Calculated properties

1. the reaction Rh(CH2CHCH2)3* → Rh(CH2CHCH2)2(CH2CHCH)* + H* on Rh(211) precovered with 7.3 CO per nm², 1.78 nm² cell: r2SCAN+rVV10//rev-vdW-DF2 (remark: the same calculation in rev-vdW-DF2 missed its lab check on clean surfaces' barriers; the barrier may be too high, as the path starts above the reactants' lowest state; any barrier to entering the layer is left out; the slab's lower magnetic state isn't used) energy of the activated complex relative to the reactant in the gas phase -2.43 eV
2. zinc-blende Si0.5Ge0.5, P_Si–Va_Si complex, ordered compound, not a random alloy, M_tot(q = -1) = 2 μB, M_tot(q = -2) = 1 μB: DD-r2SCAN (remark: the same atoms are lower as another defect; the spin is unsure; such values missed their lab check) emission bandwidth at 0 K for hole capture by a center of charge -2 0.10 eV
3. amorphous ternary oxide containing gallium and zinc in a mole ratio of 5 to 1, O atom (neighbours Ga at 1.80 Å (which has 4 O), Ga at 1.82 Å (5 O), Zn at 2.09 Å (5 O); 3.04 Å from the defect) at an O vacancy (charge +2; the missing O was bonded to 3 Ga; nearest metals Ga at 2.6 Å, Ga at 2.7 Å, Ga at 2.8 Å, Ga at 3.0 Å and Ga at 3.4 Å): r²SCAN (remark: not checked against measurements; a learned potential made the glass; without the cell's charged background, about 0.2 eV higher per unit of positive charge; with the core hole its sign may differ) initial-state O 1s core-level binding energy shift relative to the O average in the defect-free film -0.59 eV, O 1s binding energy shift without final-state effects, relative to the same atom in the absence of the defect -0.50 eV
4. hydroxylated anatase TiO2(001), with 4.7 terminal OH per nm², surface Ti atom (bonded to 5 O, and to N of the adsorbate; 1.6 Å below the adsorbate-free surface's top heavy atom) beside intact adsorbed HNMe2, coverage 0.78 per nm²: PBEsol ΔSCF on r2SCAN+rVV10 geometries (remark: the real surface's full reconstruction is left out; at best metastable, as a reacted form is lower; less sure for a transition metal in a compound) Ti 2p3/2 binding energy shift relative to the substrate peak -0.12 eV
5. TiAl3 (I4/mmm), S trapped at a vacancy of Ti, S next to 3 Ti and 9 Al, one Al atom moved from its own site to a site of Ti, including the vacancy's formation, S taken from H2S with release of H2, removed Ti referred to the pure element: r²SCAN (remark: not checked against measurements) solution energy E_sol excluding zero-point energy 2.35 eV, solution energy E_sol including zero-point energy 2.26 eV
6. AlN(0001) surface with three F atoms per four surface Al atoms, surface Al atom (bonded to 3 N and F; 1.8 Å below the adsorbate-free surface's top heavy atom; one of 2 alike) beside intact adsorbed NH3, surface coverage 1.00 nm⁻²: HSE06 ΔSCF on r2SCAN+rVV10 geometries (remark: its lab check passed, but had no case like this; the slab has an unscreened polarization field; the slab's own field lowers the top's lines by roughly 0.55 eV against the substrate's; a bond of the surface opens) Al 2p3/2 binding energy shift relative to the substrate peak 0.93 eV
7. cubic Y2O3 (Ia-3), N on O's site next to N on O's site, in its lowest form at each charge: HSE06 (remark: depends on the cell's size; the supercell may bias an open shell's anisotropy; its two charges lie on unlike sites or axes; not checked against measurements) defect level E(+4/+3) − Ev, hydrostatic strain with ΔV/V₀ = -1.5% 0.778 eV, defect level E(+4/+3) − Ev, hydrostatic strain with ΔV/V₀ = +1.5% 0.864 eV, charge transition level ε(+4/+3) relative to the VBM at -2% biaxial strain in the (001) plane, most favorable defect orientation 0.670 eV, charge transition level ε(+4/+3) relative to the VBM at +2% biaxial strain in the (001) plane, most favorable defect orientation 0.866 eV, thermodynamic transition level (+4/+3) relative to the valence band maximum, uniaxial stress along [110] giving -1% strain, energetically preferred orientation 0.808 eV, thermodynamic transition level (+4/+3) relative to the valence band maximum, uniaxial stress along [110] giving +1% strain, energetically preferred orientation 0.851 eV
8. ordered Mg0.5Zn0.5O (Pmc2_1), Mo_i, atomically ordered alloy: DD-RSH-CAM (remark: this charge state isn't settled) nearest-neighbour Mo–O distance, charge state +6 1.72 Å, nearest-neighbour Mo–O distance, charge state +5 1.72 Å, nearest-neighbour Mo–O distance, charge state +3 2.05 Å, nearest-neighbour Mo–O distance, charge state +2 1.90 Å